Simulation summary

[r²SCAN ΔSCF on r²SCAN+rVV10 geometries] fluorinated monoclinic HfO2(-111), with 18.3 F per nm², Cl atom (bonded to Al, and to Hf of the surface) of intact adsorbed AlCl3, coverage 0.76 per nm² (remark: not checked against measurements; the surface is metastable, as it has a lower form; a bond of the surface opens): ΔBE(Cl 2p3/2) vs. Cl bonded to Al in AlCl₃(g) = 0.19 eV, Cl 2p3/2 CLS in the initial-state approximation, relative to Cl bonded to Al in isolated AlCl₃ molecules = 1.52 eV, final-state term of ΔBE(Cl 2p3/2) vs. gas-phase AlCl₃ (reference Cl bonded to Al) = -1.33 eV
[PBEsol ΔSCF on r²SCAN+rVV10 geometries] bare (111)-oriented iridium surface, Cl atom (bonded to W) of intact adsorbed WOCl4, coverage 0.98 × 10¹⁴ cm⁻² (remark: not checked against measurements; partly dissociated, with a bond stretched by over 18%; at best metastable, as a reacted form is lower; a charge-transfer final state, so the main line may lie higher): Cl 2p3/2 binding energy shift relative to Cl bonded to W in gas-phase WOCl₄ (work function of the adsorbate-free surface added) = -2.23 eV
[PBEsol ΔSCF on r²SCAN+rVV10 geometries] bare (110)-oriented tungsten surface, Cl atom (bonded to 3 W of the surface) of reacted TaCl5 (split into Cl4Ta (on W) and Cl (on W)), coverage 0.88 × 10¹⁴ cm⁻² (remark: not checked against measurements; other products may be lower): ΔEB(Cl 2p3/2) + Φ(adsorbate-free surface), relative to the average over 5 Cl bonded to Ta in gaseous TaCl₅ = -1.45 eV
[r²SCAN ΔSCF on r²SCAN+rVV10 geometries] bare (0001)-oriented ruthenium surface, Cl atom (bonded to P) of intact adsorbed PCl3, coverage 0.99 × 10¹⁴ cm⁻² (remark: not checked against measurements; at best metastable, as a reacted form is lower): Cl 2p3/2 binding energy shift relative to Cl bonded to P in gas-phase PCl₃ (work function of the adsorbate-free surface added) = -2.25 eV, Cl 2p3/2 BE shift, initial-state part (adsorbate-free surface WF added, reference: Cl bonded to P in gas-phase PCl₃) = 0.53 eV, electronic relaxation part of the work-function-corrected chlorine 2p3/2 XPS shift vs. Cl attached to P in PCl₃ vapour (Φ of the adsorbate-free surface added) = -2.78 eV
[RPBE ΔSCF on r²SCAN+rVV10 geometries] clean TiN(100) slab, Cl atom (in Cl2Ti; bonded to Ti, and to Ti of the surface; one of 2 alike) of the adsorbed product of the step TiCl3* → TiCl2* + Cl* (earlier: TiCl4 dissociates at its bond to Cl), coverage 0.86 × 10¹⁴ cm⁻² (remark: not checked against measurements; the product may have lower forms): Cl 2p3/2 binding energy shift relative to Cl bonded to Ti in gas-phase TiCl₄ (work function of the adsorbate-free surface added) = -3.91 eV
[r²SCAN ΔSCF on r²SCAN+rVV10 geometries] bare amorphous Al₂O₃ substrate, Cl atom (in BCl2; bonded to B) of reacted BCl3 (split into BCl2 (on Al and O) and Cl (on Al)), coverage 0.90 × 10¹⁴ cm⁻² (remark: not checked against measurements; one small patch, and a learned potential made the glass; other products may be lower): ΔBE(Cl 2p3/2) vs. Cl bonded to B in BCl₃(g) = -1.68 eV, Cl 2p3/2 CLS in the initial-state approximation, relative to Cl bonded to B in isolated BCl₃ molecules = -0.82 eV, final-state term of ΔBE(Cl 2p3/2) vs. gas-phase BCl₃ (reference Cl bonded to B) = -0.86 eV
[PBEsol ΔSCF on r²SCAN+rVV10 geometries] bare (0001)-oriented cobalt surface, Cl atom (bonded to 3 Co of the surface; one of 3 alike) of reacted InCl3 (split into In (on Co) and 3 × Cl (on Co)), coverage 1.19 × 10¹⁴ cm⁻² (remark: not checked against measurements; other products may be lower): Cl 2p3/2 binding energy shift relative to Cl bonded to In in gas-phase InCl₃ (work function of the adsorbate-free surface added) = -2.07 eV
[r²SCAN ΔSCF on r²SCAN+rVV10 geometries] β-Si3N4(0001) with 6.0 NH2 and 6.0 NH per nm², Cl atom (in a molecule with no bond to the surface; bonded to Cl; accepting an H bond from N) of intact adsorbed Cl2, coverage 0.67 per nm² (remark: not checked against measurements; less sure, as electrons probably drifted into a level that the hole pulls down; a charge-transfer final state, so the main line may lie higher): Cl 2p3/2 BE shift (reference: Cl attached to Cl in Cl₂ vapor) = -4.33 eV, Cl 2p3/2 binding-energy shift due to final-state effects (relative to Cl bonded to Cl in Cl₂ gas) = -2.59 eV
[HSE06 ΔSCF on r²SCAN+rVV10 geometries] (101)-oriented α-cristobalite SiO₂ with a single-silanol surface concentration of 4.9 × 10¹⁴ cm⁻², Cl atom (in Cl4Ta; bonded to Ta; accepting an H bond from O; one of 3 alike) of the adsorbed product of the step O-H* + TaCl5 → O-TaCl4* + HCl, coverage 0.61 × 10¹⁴ cm⁻² (remark: not checked against measurements; the product may have lower forms): EB(Cl 2p3/2) minus mean EB of the 5 Cl bonded to Ta in gaseous TaCl₅ = -1.21 eV